{"formula": "Sc2TiSiO7", "sg": "Cm, monoclinic", "xc": "DFT-PBE", "remark": "doubtful: it includes the strain energy of another functional's geometry", "formation energy referenced to the C2/m phases of Sc2Si2O7 and Sc2Ti2O7 [meV per atom]": 6.177}